| compound | symmetry | system | functional | remark | result |
|---|---|---|---|---|---|
| SrBeF4 | P21/c | Li substituting for Be, 1 in 8 | MACE-MPA-0 (machine-learned potential) | - | substitution energy 3.1 eV |
| PdNi₃GeSi₃ | Pm, No. 6 | - | r2SCAN | - | density of states within about 0.4 eV of the Fermi level 0.293 states/eV per atom |
| Ag₂ZnAsSe₃S | P1, No. 1 | - | r2SCAN | - | mean distance from Se to its 4 nearest neighbours 2.562 Å |
| Si8C2Sn3Ge3 | C2 | - | r2SCAN | - | volume 20 Å³ per atom |
| intermetallic NiAgCu₄ | P3̄m1, No. 164 | - | MACE-MPA-0 (machine-learned potential) | - | shear modulus (Hill average) 45.50 GPa; Young's modulus (Hill average) 122.0 GPa; elastic constant C11 211.3 GPa; elastic constant C12 101.1 GPa; elastic constant C13 77.90 GPa; elastic constant C33 214.9 GPa |
| SrMg₅P₄ (strontium magnesium phosphide) | P3̄m1, No. 164 | (112̄0)-oriented surface, 8.4 Å film | r2SCAN | - | calculated band gap 1.8 eV |
| CsBeBr₃ (cesium beryllium bromide) | Cmc2₁, No. 36 | substitutional Te impurity at the Br site (next to 2 Be), 1 in 18 | HSE06 | - | calculated widest gap near the Fermi level 3.060 eV; calculated gap between filled and empty levels 1.809 eV; net spin moment of the cell 1 μB; largest spin moment on one atom 0.584 μB |
| Cr₃GeC | Cmcm, No. 63 | substitutional Ga impurity at the Ge site, 1 in 6 | PBEsol | - | substitution energy 0.2 eV |
| Hf₄Ta₃C₇ (hafnium tantalum carbide) | C2/m, No. 12 | - | PET-MAD-S 1.6 (machine-learned potential) | - | formation energy -1.0 eV per atom |
| AuSn₅Sb₄ (gold tin antimonide) | I4/mmm, No. 139 | neutral Sn on the Sb site (site 1 of 2), 30-atom cell, from the pure elements | PET-MAD-S 1.6 (machine-learned potential) | - | formation energy 0.2 eV |
| Al2Se3 | P3m1 | - | rVV10 | - | hole mass (harmonic mean over directions) 0.614 m_e |
| Sc₂NbSi₂ (scandium niobium silicide) | P4/mbm, No. 127 | - | LDA | - | density of states within about 0.4 eV of the Fermi level 0.846 states/eV per atom |
| K₂IrF₆ (potassium iridium fluoride) | P3̄m1, No. 164 | neutral interstitial F, 27-atom cell, from the pure elements | SevenNet-0 (machine-learned potential) | - | formation energy -1.0 eV |
| Pb₄S₃Se | Pmmn, No. 59 | (100)-oriented surface, 4.2 Å film | WC | doubtful: it includes the strain energy of another functional's geometry | surface energy 0.3 J/m² |
| NaGeP | R3m, No. 160 | neutral interstitial Na, 48-atom cell, from the pure elements | AM05 | doubtful: it includes the strain energy of another functional's geometry | formation energy 1.3 eV |
| TiNb2Ga4 | I4/mmm | V substituting for Ti, 1 in 4 | HSE12 | doubtful: the cell isn't fully relaxed | density of states within about 0.4 eV of the Fermi level 0.226 states/eV per atom; spin polarisation near the Fermi level 6.23 %; net spin moment of the cell 1.548 μB; largest spin moment on one atom 2.782 μB |
| BaCu2P2 | P4/nmm | neutral P vacancy (4-fold site), 30-atom cell, from the pure elements | optPBE-vdW | doubtful: it includes the strain energy of another functional's geometry | formation energy 0.2 eV |
| In₇GaP₃As₅ | P1, No. 1 | neutral vacancy on the P sublattice (site 1 of 3), 32-atom cell, from the pure elements | mBEEF | doubtful: it includes the strain energy of another functional's geometry | formation energy 2.7 eV |
| RbTlI₂ (rubidium thallium iodide) | R3̄m, No. 166 | - | N12-SX | - | calculated smallest direct gap 3.885 eV |
| AgSn4 | Ccce | - | r2SCAN | - | density 7.530 g/cm³; mean distance to the nearest neighbour 2.902 Å; lattice constant a 6.481 Å; lattice constant b 12.22 Å; lattice constant c 6.491 Å; mean distance from Ag to its 8 nearest neighbours 2.912 Å |
| Nb₃TiC₂Ge₂ | P3m1, No. 156 | (112̄0)-oriented surface, 4.7 Å film | r2SCAN | - | work function 3.8 eV |
| CdGeTeO₆ | P312, No. 149 | - | mBEEF | - | hole mass (harmonic mean over directions) 1.245 m_e |
| intermetallic ScNiCu | I4mm, No. 107 | (110)-oriented surface, 9.0 Å film | r2SCAN | - | work function 3.7 eV |
| intermetallic CaRhZn | Pnma, No. 62 | - | PBEsol | - | formation energy -0.4 eV per atom |